DFT results

We ran HSE on Mg2CdZnTe4 in Cm (remark: doubtful: it includes the strain energy of another functional's geometry) and found that its mixing energy relative to Cd3ZnTe4 and Mg3ZnTe4 in the Cm structure is 1.007 meV per atom.